Calculated properties

pristine rhodium (111) substrate, C atom (in C2H6N; bonded to 3 H and N; one of 2 alike) of reacted Ta(NMe2)5 (split into C8H24N4Ta (on Rh) and C2H6N (on Rh)), coverage 1.01 per nm²
functional: PBEsol ΔSCF on r²SCAN+rVV10 geometries
remark: not checked against measurements; other products may be lower
core-level C 1s binding-energy shift (relative to C bonded to 3 H and N in gaseous Ta(NMe2)5, after adding the adsorbate-free surface's work function): -0.19 eV

ZnInGaO4 (R3m), point defect Ta(Ga), ordered model, charge +2, no free-carrier scattering, 1e20 defects/cm³
functional: r²SCAN + T-matrix and Boltzmann transport
remark: this method missed its lab check on dopants that give free carriers; the defect's scattering is probably a little low; the real, disordered material conducts heat much less well
lattice thermal conductivity at 300 K (along c): 14.9 W/(m K)

interstitial O near the a-HfO2/a-Al2O3 interface, 3.2 Å into the amorphous HfO2 from interface 2, bonded to 1 Al + 1 Hf + 1 O at charge +2, bonded to 1 Al + 2 Hf at charge -2, Fermi level at the VBM of amorphous HfO2, against O2 molecules
functional: HISS
remark: one site in one model; not checked against measurements
formation energy (charge +1): -1.03 eV
formation energy (charge 0): 0.68 eV
formation energy (charge -1): 3.59 eV

α-Ga2O3, substitutional vanadium on the Ga site
functional: DD-RSH-CAM
distance from the V atom to its nearest neighbour, O (charge +2): 1.72 Å
displacement of the V atom from the lattice site (charge +2): 0.00 Å
distance from the V atom to its nearest neighbour, O (charge +1): 1.76 Å
displacement of the V atom from the lattice site (charge +1): 0.07 Å
distance from the V atom to its nearest neighbour, O (charge 0): 1.97 Å
displacement of the V atom from the lattice site (charge 0): 0.03 Å

hydroxylated (101) face of α-cristobalite SiO2 with 4.9 OH nm⁻² present as single silanols, band of the antisymmetric deformation of CH3 bonded to Si (6 modes per cell) at the reacting site before the step O-SiMe3* + AlMe3 → O-AlMe2* + SiMe4 (earlier: SiMe3(NMe2) binds at O-H and loses NMe2 as HNMe2), 1.6 nm² cell
functional: r²SCAN+rVV10
remark: not checked against measurements
infrared intensity (per cell, field normal to the surface): 9.4 km/mol

B-Ta2O5 (C2/c), point defect Co(i), with the pure elements as reservoirs
functional: r²SCAN with HSE06 band edges
remark: a lower state may be missing; not checked against measurements
formation energy with Fermi level in mid gap: -0.82 eV
most stable charge with Fermi level in mid gap: 2 e

amorphous indium zinc oxide with an atomic In:Zn ratio of 1:5, metal atom (of those within 4 Å) whose 1s level changes most at an O vacancy (charge +2)
functional: LAK ΔSCF on r²SCAN geometries
remark: not checked against measurements; a learned potential made the glass; without the cell's charged background, about 0.2 eV higher per unit of positive charge; some sites aren't minima in HSE06; some sites include a lasting rearrangement of the glass
core-level Zn 2p binding-energy shift (relative to its element's mean in the defect-free film, mean over 24 sites where that is Zn): 0.63 eV
core-level Zn 2p binding-energy shift (relative to its element's mean in the defect-free film, lowest of 24 sites where that is Zn): -0.08 eV
core-level Zn 2p binding-energy shift (relative to its element's mean in the defect-free film, highest of 24 sites where that is Zn): 1.12 eV
core-level Zn 2p binding-energy shift (relative to its element's mean in the defect-free film, mean over the 16 sites where it's bonded to 3 O): 0.79 eV
core-level Zn 2p binding-energy shift (relative to its element's mean in the defect-free film, mean over the 8 sites where it's bonded to 4 O): 0.32 eV

gaseous Se(NEt2)(OH), name: (diethylamido)(hydroxo)selenium
functional: ωB97M-V//ωB97X-D3(BJ)
remark: not checked against measurements
vertical ionization energy: 8.47 eV
adiabatic electron affinity: 0.24 eV
anion vertical detachment energy: 2.07 eV

layered hexagonal (held flat) GaN with Lu on 33.3% of the cation sites, clamped to the wurtzite phase's (0001) plane at 0% biaxial strain, one quasi-random Ga32Lu16N48 cell
functional: r²SCAN+rVV10
mean Bader charge of Ga: 1.65 e
mean Bader charge of Lu: 1.94 e
mean Bader charge of N: -1.75 e

the reaction Ru(CH3)Cp(CO)2* → Ru(cyclo[CCHCHCHCH])(CH3)(CO)2* + H* on Ru(0001) precovered with 7.5 CO per nm², 1.59 nm² cell
functional: rev-vdW-DF2
remark: this method missed its lab check on clean surfaces' barriers
activation barrier from the adsorbed reactant: 0.63 eV
energy of the transition state relative to the gas-phase reactant: -1.92 eV
energy of the transition state less that on the clean surface, both relative to the gas: 0.72 eV

alpha-Al2O3 (R-3c), Bi on Al's site, charge -1, spin 1/2, about C3 symmetry, nucleus: O with 3 Al at 1.81 to 1.91 Å and 1 Bi at 2.14 Å, 2.14 Å from the atom with the most spin, mean of 3 alike
functional: HSE06
principal ¹⁷O hyperfine value (smallest in size): 3.93 MHz
principal ¹⁷O hyperfine value (middle in size): 5.49 MHz
principal ¹⁷O hyperfine value (largest in size): -6.41 MHz
core-polarization part of the isotropic ¹⁷O hyperfine coupling: 1.83 MHz

InAs (F-43m) with Ga on 3.12% of the In sites (5.6×10²⁰ cm⁻³), periodic array of neutral dopants, at the undoped r2SCAN+rVV10 lattice, no spin-orbit coupling
functional: HSE06 on r²SCAN geometries
remark: not checked against measurements
dopant scattering potential for electrons (rms matrix element times cell volume, between states 0.90 Å⁻¹ apart and 1.27 eV from the band edge): 65 eV Å³

HfN (Fm-3m), interstitial vanadium atom
functional: r2SCAN
Bader charge of V: 0.74 e
magnetic moment of V: 0 μB
relaxation volume: 20.4 Å³
shortest V-N distance: 1.96 Å
shortest V-Hf distance: 2.12 Å

Ir(CH2CHCH2)3* dissociation into Ir(CH2CHCH2)2* and CH2CHCH2* on O-precovered Ir(111) (7.4 O/nm²), 1.61 nm² cell
functional: harmonic transition-state theory on rev-vdW-DF2
remark: this method missed its lab check on clean surfaces' barriers; any barrier to entering the layer is left out; may be too fast, as any rise to the separated fragments isn't counted
log10 of the reaction probability per collision from the gas (300 °C, if the layer doesn't block it): 0.0

NbSi2 (P6222), point defect Be(Si), rich limits set by the pure elements or spontaneous vacancies, ignoring other compounds
functional: optB86b-vdW on r²SCAN geometries
remark: not checked against measurements
solution energy (Nb-rich, Be from bulk Be): -0.03 eV
solution energy (Si-rich, Be from bulk Be): 0.77 eV

reaction 1/2 [NiCl2]2(g) + 6 SiH3Cl(g) → NiSi2(s) + 4 SiH2Cl2(g) + 5 H2(g)
functional: RPBE//rev-vdW-DF2
remark: this method missed its lab check, putting depositions too far uphill
electronic reaction energy: -3.19 eV
reaction free energy with each gas at 1 bar (200 °C): -4.22 eV
reaction free energy with each gas at 1 bar (300 °C): -4.41 eV
reaction free energy with each gas at 1 bar (400 °C): -4.60 eV

polar orthorhombic (Pca21) Hf0.5Zr0.5O2, (101) film at +2% biaxial strain, one quasi-random Hf16Zr16O64 cell, uniform polarization reversal with the polar and spacer layers swapping roles
functional: r2SCAN
remark: the same calculation in r2SCAN+rVV10 missed its lab check; another path to the same state is lower; real films switch at far lower fields
intrinsic coercive field from the path's steepest slope (forward): 13.4 MV/cm
intrinsic coercive field from the path's steepest slope (backward): 12.7 MV/cm

gaseous MeCH=NH, name: ethanimine
functional: G0W0@ωB97X-D3(BJ)//ωB97X-D3(BJ)
binding energy of occupied level 7 (counted from the highest, with levels of like energy grouped): 19.3 eV

ScAl (Pm-3m), Cu diffusing by the vacancy mechanism, on Al's site, paired with a vacancy of Al
functional: r2SCAN
Bader charge of Cu (in the lowest state): -1.57 e
magnetic moment of Cu (in the lowest state): 0 μB
relaxation volume (in the lowest state): -7.2 Å³
shortest Cu-Sc distance (in the lowest state): 2.79 Å
shortest Cu-Al distance (in the lowest state): 3.20 Å

OsAl (Pm-3m), Br trapped at a vacancy of Os, Br next to 8 Al and 6 Os, including the vacancy's formation, Br taken from Br2 gas, removed Os referred to the pure element
functional: r2SCAN
remark: not checked against measurements
solution energy (without zero-point energy): 3.73 eV
solution energy (with zero-point energy): 3.74 eV

Si–H oxidation in Si(SiH3)2F–H (Si model cluster) by ClO⁻(aq), 3 further explicit waters, etchant at 1 mol/L, multistep oxidation
functional: LC-ωPBE-D3(BJ)/SMD//B3LYP-D4
remark: this method missed its lab check
Gibbs energy of the reactant complex relative to the separated reactants (25 °C): 22.9 kJ/mol
Gibbs energy of the intermediate relative to the separated reactants (adduct, 25 °C): 1.4 kJ/mol
Gibbs energy of the second transition state relative to the separated reactants (H-O forms, Si-H breaks and O-Cl breaks, 25 °C): 77.2 kJ/mol
Gibbs energy of the product complex relative to the separated reactants (25 °C): -396.1 kJ/mol

Mo3Al (Pm-3n), point defect He(i), most stable site, He next to 3 Mo and 2 Al, He taken from He gas
functional: r2SCAN
remark: not checked against measurements
solution energy (without zero-point energy): 5.09 eV
solution energy (with zero-point energy): 5.18 eV

reaction MoHCp2* → MoH(Cp)* + (Cp)* on Mo/Si-terminated tetragonal MoSi2(110)
functional: rev-vdW-DF2
remark: this method missed its lab check
activation barrier from the adsorbed reactant: 0.48 eV

the reaction 134/5 CuAl(s) + [Cu(iPr-amd)]2(g) → 16/5 Cu9Al4(s) + 5/2 Al4C3(s) + 4 AlN(s) + 17/2 CH4(g), iPr-amd: N,N'-diisopropylacetamidinate
functional: optB88-vdW//rev-vdW-DF2
remark: this method missed its lab check, putting depositions too far uphill
electronic reaction energy: -18.21 eV
reaction free energy with each gas at 1 bar (200 °C): -23.44 eV
reaction free energy with each gas at 1 bar (300 °C): -24.31 eV
reaction free energy with each gas at 1 bar (400 °C): -25.19 eV